formula, symmetry, method, formation enthalpy [eV atom⁻¹]
K2CN2 (potassium cyanamide), "C2/m, monoclinic", r²SCAN+rVV10, -0.6